First-principles data

transition-state theory with Eckart tunneling on r2SCAN-D4//ωB97X-D3(BJ) run on the gas-phase ligand exchange SiHCl(CH3)2 + SiH4 → SiH2ClCH3 + SiH3CH3 (remark: not checked against measurements) finished: log₁₀[k∞(100 °C)/(cm³ molec⁻¹ s⁻¹)] = -51.2, log₁₀[k∞(200 °C)/(cm³ molec⁻¹ s⁻¹)] = -43.4, log₁₀[k∞(300 °C)/(cm³ molec⁻¹ s⁻¹)] = -38.2, log₁₀[k∞(400 °C)/(cm³ molec⁻¹ s⁻¹)] = -34.6
PBE0-D3(BJ)/SMD//B3LYP-D4 run on cleavage of the W–O bond by aqueous F⁻ in the WO2(OH)-OWO2OH cluster model of WO3, no explicit water beyond the model, etchant concentration 1 mol·L⁻¹, initial binding of the new group at the metal (remark: this method missed its lab check; the change with temperature is unreliable; the metal has fewer neighbors than in many solids, so may react far more easily than its film; the metal may hold too few waters; with so few waters the barrier may be far off; ωB97M-V's barriers on metals are below measured ones; forms with a further bridge, which can be much lower, were left out) finished: log10 of the pseudo-first-order Eyring rate constant per bond in s⁻¹ at 80 °C and 1 mol/L etchant = 9.0
ωB97M-V/C-PCM//B3LYP-D4 with no outer waters run on [Zn(C6H5N3)(H2O)5]²⁺ + C6H5N3 ⇌ [Zn(C6H5N3)2(H2O)4]²⁺ + H2O in water, ligand, in any protonation state: benzotriazole (remark: the same calculation in ωB97M-V/SMD missed its lab check) finished: decadic logarithm of the complexation constant at 25 °C = 2.4
PBEsol on r2SCAN geometries run on AlTi2N (space group P6_3/mmc), rhenium substitutional on aluminum (Re_Al) (remark: not checked against measurements) finished: defect formation energy of dissolved Re, chemical potentials fixed by bulk Re and bulk Al = 1.25 eV
HSE06 run on hafnium dioxide (space group Pca2_1), tantalum substitutional on hafnium adjacent to a lanthanum substitutional on hafnium (Ta_Hf–La_Hf), charge -1, spin 1/2, about C1 symmetry, nucleus: La with 8 O at 2.21 to 2.89 Å, part of the defect, 3.57 Å from the atom with the most spin (remark: the electron may be partly the host's own) finished: net spin within the atom's Voronoi cell = 0.013 electrons, integrated d spin density inside the atomic PAW sphere = 0.005 electrons, f-electron spin density integrated over the atomic PAW sphere = 0.004 electrons
r2SCAN+rVV10 run on tert-butylacetylene dicobalt hexacarbonyl on bare Rh(111), 1.01 intact molecules per nm² (remark: partly dissociated, with a bond stretched by over 18%; at best metastable, as a reacted form is lower in r2SCAN+rVV10) finished: distortion energy of the surface on adsorption = 0.50 eV, adsorbate preparation energy = 7.73 eV, interaction energy between the deformed adsorbate and the deformed surface = -14.74 eV
PBEsol run on B3 aluminium arsenide, vacancy-assisted diffusion of substitutional tin on aluminum sites, path: the lowest for long-range travel, charge -2 (remark: not checked against measurements) finished: barrier height for migration = 1.72 eV
DD-PBE0 on HSE06 geometries run on C (space group Fd-3m), S on C's site next to S on C's site, charge +1, spin 1/2, about C2h symmetry, nucleus: C with 4 C at 1.52 to 1.55 Å, 3.91 Å from the atom with the most spin, mean of 4 alike finished: carbon-13 contact hyperfine coupling = 6.77 MHz, b(¹³C) (where A∥ = a + 2b) = 0.69 MHz, net spin within the atom's Voronoi cell = 0.007 electrons
r2SCAN (VASP) run on gold (space group Fm-3m), La replacing Au at the coherent twin interface with (111) twin plane finished: V_rel (far from the fault) = 16.5 Å³
rev-vdW-DF2//r2SCAN+rVV10 run on solid Ni (space group Fm-3m), etch reaction Ni(s) + 4 CO(g) → Ni(CO)4(g) (remark: not checked against measurements) finished: overall reaction energy, normalized per atom removed = -2.84 eV
HSE06 run on rutile tin(IV) oxide (space group P4_2/mnm), iron substitutional on tin (Fe_Sn), M_tot = 4 μ_B at q = 0, M_tot = 5 μ_B at q = -1 (remark: such barriers missed their lab check, and real ones can be far lower) finished: classical electron trapping barrier from configuration-coordinate potential energy curves, defect charge 0 before capture = 0.14 eV, non-radiative electron-capture barrier by Marcus theory, starting from charge state 0 = 0.26 eV, ΔEb for h⁺ capture (Marcus), initial charge state -1 = 0.00 eV
r2SCAN run on O_i near the a-Al2O3/a-SiO2 interface, interface 1, depth 2.7 Å into a-Al2O3, CN(Al) = 1 and CN(Si) = 1 for charge 0, CN(Al) = 3 for charge -2 (remark: one site in one model; includes a wider rearrangement of the stack; the defect moves or rebonds away from this site; not converged with the cell's size; the same calculation in HSE06 missed its lab check) finished: E(0/-2) − EV, with EV of amorphous Al2O3 = 0.32 eV
HSE06 run on V_Si near the SiO2/Si0.5Ge0.5(001) interface (Si0.5Ge0.5 strain-relaxed), 3.3 Å from interface 2 on the Si0.5Ge0.5 side, at a site with 2 Ge and 2 Si nearest neighbours (remark: one site in one model; this method missed its lab check) finished: isotropic Si-29 hyperfine coupling constant of the atom with the largest spin density, charge state +1 = -341.3 MHz
DD-PBE0 on HSE06 geometries run on beta-gallia (space group C2/m), fluorine substitutional on oxygen adjacent to a calcium substitutional on gallium (F_O–Ca_Ga), charge +1, spin 1/2, on the O site with 3 Ga at a mean 1.91 Å and the Ga site with 6 O at a mean 2.00 Å, about C1 symmetry, nucleus: Ca with 5 O at 2.13 to 2.31 Å and 1 F at 2.24 Å, part of the defect, 2.31 Å from the atom with the most spin (remark: the isotropic part lacks core polarization) finished: isotropic ⁴³Ca hyperfine coupling a = 2.17 MHz, anisotropic ⁴³Ca hyperfine constant b (A∥ = a + 2b) = -0.49 MHz
DD-PBE0 on HSE06 geometries run on zinc blende indium monophosphide (space group F-43m), germanium substitutional on phosphorus (Ge_P), charge 0, spin 1/2, about C1 symmetry, nucleus: P with 4 In at 2.56 to 2.58 Å, 4.19 Å from the atom with the most spin (remark: sensitive to the k-mesh) finished: net spin within the atom's Voronoi cell = 0.068 electrons
RPBE//rev-vdW-DF2 run on bond cleavage in N2H4* to yield NH2NH* and H* on Ru(10-15) with an acetylacetonate adlayer of 1.8 ligands nm⁻², 1.69 nm² cell, acac: acetylacetonate (remark: not checked against measurements) finished: reaction energy with each species adsorbed separately = -0.01 eV